When KLa2MnO5 (space group Immm) is calculated with r2SCAN-L, the net magnetic moment is 0.4 μB/atom.
When the (100) facet of monoclinic GaInTe3 (space group C2, monoclinic) (6.4 Å film) is calculated with HISS+SOC, the calculated band gap is 1.3 eV.